First-principles data

formula, symmetry, method, rigidity modulus [GPa], Young's modulus (Y) [GPa]
orthorhombic Ni2Ir, "Immm, #71", r2SCAN+rVV10, 122, 317
tetragonal RuCuZn2, "P4/mmm, #123", DFT (r2SCAN), 78, 204
orthorhombic Cu2GeTe3, "Imm2, #44", r2SCAN+rVV10, 25, 66
tetragonal Hf2Bi, "I4/mmm, #139", DFT (r2SCAN), 13, 37
Hf2CAs, P63/mmc, DFT (PBEsol), 95, 242
ErCu4Be, R3m, DFT (r2SCAN), 54, 142
monoclinic CuAlOSe, "P2_1/c, #14", DFT (r2SCAN), 24, 62
Sr2Mg(BO3)2, C2/m, DFT (r2SCAN), 55, 142
ZnAlON, Pmn21, r2SCAN+rVV10, 85, 221
monoclinic Ag2NiMnO4, "P2/m, #10", r2SCAN+U, 44, 121
orthorhombic Pd2Au5Zn, "Pbam, #55", DFT (r2SCAN), 34, 94
ZnH2C4O4, C2/c, DFT (r2SCAN), 11, 28